DFT results

compound	space group	method	result
cubic Mo2O3 (molybdenum(III) oxide)	Ia-3	r2SCAN+U	maximum local magnetic moment 1.79 Bohr magnetons; magnetization 0.00 T
tetragonal TiW3Si8	P4/mmm	DFT (r2SCAN)	incompressibility 212 GPa